First-principles data

At the HSE06 level, P_{Al} in monoclinic Al3N4Y [Cm, monoclinic] (ordered compound, not a random alloy, Wyckoff site 2a, 4 × N at d_avg = 1.96 Å, Δμi = 0 for every element i (relative to the pure element)) (remark: not checked against measurements) shows a defect formation enthalpy with the Fermi energy at midgap of 1.83 eV, a q minimizing the formation energy E_f(q) at EF = Eg/2 above the VBM of 2 e and a charge-state +2 formation energy (EF at the VB maximum) of -1.91 eV.
According to rev-vdW-DF2 with HSE06 band edges, Be_{Al} in Al2MgO4 spinel [Fd-3m, cubic] (each chemical potential set to the energy per atom of the pure element) (remark: not checked against measurements) has a defect formation enthalpy with the Fermi energy at midgap of 2.88 eV and a q minimizing the formation energy E_f(q) at EF = Eg/2 above the VBM of -1 e.
According to rev-vdW-DF2 with HSE06 band edges, Si_{Be} in α-BeO (each chemical potential set to the energy per atom of the pure element) (remark: an unsure finite-size correction; not checked against measurements) has a defect formation enthalpy with the Fermi energy at midgap of 4.64 eV and a q minimizing the formation energy E_f(q) at EF = Eg/2 above the VBM of 2 e.
According to rev-vdW-DF2 with HSE06 band edges, Sn_{Hf} in orthorhombic HfO2 [Pca2_1, orthorhombic] (each chemical potential set to the energy per atom of the pure element) (remark: not checked against measurements) has a defect formation enthalpy with the Fermi energy at midgap of 6.03 eV and a q minimizing the formation energy E_f(q) at EF = Eg/2 above the VBM of 0.00 e.
At the r2SCAN with HSE06 band edges level, Mg_{Hf} in orthorhombic HfO4Zr [Cmmm, orthorhombic] (each chemical potential set to the energy per atom of the pure element) (remark: not checked against measurements) shows a defect formation enthalpy with the Fermi energy at midgap of 4.15 eV and a q minimizing the formation energy E_f(q) at EF = Eg/2 above the VBM of -2 e.
According to rev-vdW-DF2 with HSE06 band edges, F on O's site in Si2ON2 [Cmc21] (with the pure elements as reservoirs) (remark: not checked against measurements) has a defect formation enthalpy with the Fermi energy at midgap of 1.92 eV and a q minimizing the formation energy E_f(q) at EF = Eg/2 above the VBM of 1 e.
According to HSE06, Ru_{B} in monoclinic Al7BN8 [Cm, monoclinic] (ordered compound, μi set to the pure elements) (remark: a hybrid suits this metal reservoir poorly; not checked against measurements) has a defect formation enthalpy with the Fermi energy at midgap of 3.10 eV, a q minimizing the formation energy E_f(q) at EF = Eg/2 above the VBM of 0.00 e, a charge-state +2 formation energy (EF at the VB maximum) of 0.26 eV, a charge-state +1 formation energy (EF at the VB maximum) of 0.87 eV, a charge-state 0 formation energy (EF at the VB maximum) of 3.10 eV and a charge-state -1 formation energy (EF at the VB maximum) of 5.90 eV.
According to rev-vdW-DF2 with HSE06 band edges, Al_{i} in 2H-MoTe2 [P6_3/mmc, hexagonal] (each chemical potential set to the energy per atom of the pure element) (remark: a lower state may be missing; not checked against measurements) has a defect formation enthalpy with the Fermi energy at midgap of 1.50 eV and a q minimizing the formation energy E_f(q) at EF = Eg/2 above the VBM of 1 e.
At the r2SCAN with HSE06 band edges level, P_{i} in B-Nb2O5 (each chemical potential set to the energy per atom of the pure element) (remark: a lower state may be missing; an unsure finite-size correction; not checked against measurements) shows a defect formation enthalpy with the Fermi energy at midgap of -4.25 eV and a q minimizing the formation energy E_f(q) at EF = Eg/2 above the VBM of 5 e.
At the HSE06 level, Co_{i} in 4H-CSi [P6_3mc, hexagonal] (each chemical potential set to the energy per atom of the pure element) (remark: a lower state may be missing; a hybrid suits this metal reservoir poorly; not checked against measurements) shows a defect formation enthalpy with the Fermi energy at midgap of 4.03 eV, a q minimizing the formation energy E_f(q) at EF = Eg/2 above the VBM of 1 e, a charge-state +1 formation energy (EF at the VB maximum) of 2.46 eV and a charge-state -1 formation energy (EF at the VB maximum) of 6.52 eV.
At the r2SCAN with HSE06 band edges level, Si_{O} in ceria (CeO2) [Fm-3m, cubic] (each chemical potential set to the energy per atom of the pure element) (remark: an unsure finite-size correction; not checked against measurements) shows a defect formation enthalpy with the Fermi energy at midgap of -1.65 eV and a q minimizing the formation energy E_f(q) at EF = Eg/2 above the VBM of 6 e.
At the rev-vdW-DF2 with HSE06 band edges level, As_{S} in triclinic Ge4SSe3 [P-1, triclinic] (ordered compound, μi set to the pure elements) (remark: not checked against measurements) shows a defect formation enthalpy with the Fermi energy at midgap of 0.99 eV and a q minimizing the formation energy E_f(q) at EF = Eg/2 above the VBM of -1 e.